Calculations on the gas-phase dissociation Au(OH) → Au + OH with B2GP-PLYP-D3(BJ)//ωB97X-D3(BJ) (remark: not checked against measurements) yield a BDE(0 K) of 2.31 eV.
Calculations on the gas-phase bond fission of MoHF₄ yielding MoHF₃ + F with ωB97M-V//ωB97X-D3(BJ) (remark: not checked against measurements) yield a BDE(0 K) of 3.79 eV.
Calculations on the reaction ZrCl₃(NH₂)(g) → ZrCl₃(g) + NH₂(g) with B2GP-PLYP-D3(BJ)//ωB97X-D3(BJ) (remark: not checked against measurements) yield a BDE(0 K) of 4.28 eV.
With PBE0-D3(BJ)//ωB97X-D3(BJ), we obtain for the gas-phase bond fission of PtF₆ yielding PtF₅ + F (remark: not checked against measurements) a BDE(0 K) of 2.18 eV.
With CCSD(T)//ωB97X-D3(BJ), we obtain for the gas-phase bond fission of RuCl₄ yielding RuCl₃ + Cl (remark: not checked against measurements; a ground state's spin is unsure) a BDE(0 K) of 2.40 eV.
With B2GP-PLYP-D3(BJ)//ωB97X-D3(BJ), we obtain for the gas-phase bond fission of TaF(NH₂) yielding Ta(NH₂) + F (remark: not checked against measurements; a ground state's spin is unsure; spin-contaminated) a BDE(0 K) of 6.54 eV.
With B2GP-PLYP-D3(BJ)//ωB97X-D3(BJ), we obtain for the gas-phase bond fission of CoBr(CO)₃ yielding Co(CO)₃ + Br (remark: not checked against measurements; a ground state's spin is unsure; spin-contaminated) a BDE(0 K) of 3.24 eV.
Calculations on the gas-phase bond fission of MoF₅(NCO) yielding MoF₄(NCO) + F with ωB97M-V//ωB97X-D3(BJ) (remark: not checked against measurements) yield a BDE(0 K) of 3.37 eV.
Calculations on the reaction FeBr(CO)₂(g) → FeBr(CO)(g) + CO(g) with CCSD(T)//ωB97X-D3(BJ) (remark: not checked against measurements; a ground state's spin is unsure) yield a BDE(0 K) of 0.73 eV.
With B2GP-PLYP-D3(BJ)//ωB97X-D3(BJ), we obtain for the gas-phase dissociation Sn(OH)(acac) → Sn(OH) + acac (acac: acetylacetonato) (remark: not checked against measurements) a BDE(0 K) of 4.06 eV.
With r2SCAN-D4//ωB97X-D3(BJ), we obtain for the gas-phase dissociation Ni(vtms)(CO)2 → Ni(CO)2 + SiMe3(vinyl) (vtms: vinyltrimethylsilane) (remark: not checked against measurements) a BDE(0 K) of 1.77 eV.
Calculations on the gas-phase dissociation Te(SiMe3)F → TeF + SiMe3 with CCSD(T)//ωB97X-D3(BJ) (remark: not checked against measurements) yield a BDE(0 K) of 2.81 eV.
Calculations on the gas-phase bond fission of WF₃ yielding WF₂ + F with PBE0-D3(BJ)//ωB97X-D3(BJ) (remark: not checked against measurements; a ground state's spin is unsure) yield a BDE(0 K) of 5.42 eV.
Calculations on the gas-phase dissociation Hf(vinyl)Cl3 → HfCl3 + C2H3 with ωB97M-V//ωB97X-D3(BJ) (remark: not checked against measurements) yield a BDE(0 K) of 3.75 eV.
With ωB97M-V//ωB97X-D3(BJ), we obtain for the gas-phase bond fission of GaF(OH)₂ yielding Ga(OH)₂ + F (remark: not checked against measurements) a BDE(0 K) of 5.30 eV.
Calculations on the gas-phase dissociation BMeBr → BBr + CH3 with ωB97M-V//ωB97X-D3(BJ) (remark: not checked against measurements) yield a BDE(0 K) of 2.80 eV.